r²SCAN gives near-interface H interstitial in SiO2/Si(001) (7.1 Å on the Si side of interface 1, coordinated by 2 Si at charge +1 and by 1 Si at charge -1) (remark: one site in one model; its depth differs with its charge; the same calculation in HSE06 missed its lab check) a trap energy ET − EV for the +1/-1 transition, referenced to the Si valence band of 0.58 eV.
r²SCAN predicts that oxygen vacancy near the interface of silicon (001) with HfSiO4 (5.7 Å inside the a-HfSiO4 layer, measured from interface 2 at the lower Si (001) face, site with 2 Si neighbours) (remark: one site in one model; a metastable level in HSE06; not converged with the cell's size; a lower structure may be missing; the same calculation in HSE06 missed its lab check) has a trap energy ET − EV for the +2/+1 transition, referenced to the Si valence band of 0.23 eV.
HISS predicts that nitrogen vacancy near the interface of silicon (001) with Si3N4 (within a-Si3N4, 3.2 Å beyond interface 1, first shell of 3 Si) (remark: one site in one model; the defect moves or rebonds away from this site; the same calculation in HSE06 missed its lab check) has a trap energy ET − EV for the +1/-1 transition, referenced to the Si valence band of 0.77 eV.
HSE06 predicts that a vacant O site with F introduced at the defect near the boundary between HfO2 and (001)-oriented Si (0.3 Å into the amorphous HfO2 from interface 1, the upper (001) face of Si against HfO2) (remark: one site in one model; one charge is only metastable; this method missed its lab check) has a trap energy ET − EV for the +1/0 transition, referenced to the Si valence band of 1.62 eV and a trap energy ET − EV for the +1/-1 transition, referenced to the Si valence band of 1.19 eV.
HSE06 predicts that silicon dangling bond with two Si neighbors and one O neighbor, near the interface of a Hf0.5Zr0.5O2/SiO2 bilayer on Si(001) (depth 0.6 Å in the Si, upper (001) face against SiO2, interface 1) (remark: one site in one model; one charge is only metastable; this method failed its lab check) has a trap energy ET − EV for the 0/-1 transition, referenced to the Si valence band of 1.35 eV, a trap depth below the Si conduction band, 0/-1 transition of -0.23 eV, a (0/-1) charge transition level above the a-SiO2 VBM of 5.32 eV, an Ec − E(0/-1), amorphous SiO2 of 2.15 eV, a (0/-1) charge transition level above the a-Hf0.5Zr0.5O2 VBM of 4.46 eV and an Ec − E(0/-1), amorphous Hf0.5Zr0.5O2 of 0.85 eV.
HISS predicts that a Si monovacancy near the interface between Si4O5N2 and Si(001) (d = 1.8 Å into Si from interface 2, 4 bonded Si neighbours) (remark: one site in one model; includes a wider rearrangement of the stack; not converged with the cell's size; the same calculation in HSE06 missed its lab check) has a trap energy ET − EV for the 0/-1 transition, referenced to the Si valence band of 1.08 eV.
TASK gives a Si3≡Si• dangling bond near the Si2N2O/Si(001) interface (at a depth of 1.0 Å in the Si from interface 2) (remark: one site in one model; the same calculation in HSE06 failed its lab check) a trap energy ET − EV for the 0/-1 transition, referenced to the Si valence band of 0.80 eV.
HSE06 gives a vacant Si site near the interface between a pseudomorphic Si0.75Ge0.25 layer and its Si(001) substrate (d = 0.7 Å into Si from interface 1, 4 bonded Si neighbours) (remark: one site in one model; a nearby site is lower; a lower state of another sort isn't counted; this method missed its lab check) a trap energy ET − EV for the -1/-2 transition, referenced to the Si valence band of 0.79 eV and a trap depth below the Si conduction band, -1/-2 transition of 0.33 eV.